[sX-LDA] triclinic AlCdCl4 (P-1), 2D sheet, N = 2 layers: ionization energy = 7.0 eV
[hybrid DFT (HSE06)] tetragonal MgBa2S2I2 (I4/mmm): formation energy per atom = -2.0 eV atom⁻¹
[vdW-DF2] orthorhombic Ca3BaSr2N2Sb2 (Fmmm): formation energy per atom = -1.1 eV atom⁻¹
[DFT-PBEsol] MgPt8 (I4/mmm), (110) surface, 17.6 Å film: workfunction = 5.6 eV
[hybrid DFT (HSE06)] rhombohedral ScY3Ca4Te8 (R-3m), point defect La_Y, 1 out of 6: N(E) within ~0.4 eV of EF = 0.403 states/eV per atom
[hybrid DFT (HSE06)] Pd5CuSn2 (Pbam): N(E) within ~0.4 eV of EF = 0.306 states/eV per atom
[mBJ] tetragonal Ni2GeO4 (I4_1/amd): largest single-site spin moment (m_max) = 1.779 Bohr magnetons [observed: Ni2GeO4 (spinel, Fd-3m): ordered moment = 2.2 μB (for Ni, neutron diffraction)]
[HISS] cubic LiPF6 (Fm-3m): theoretical Eg (direct) = 11.70 eV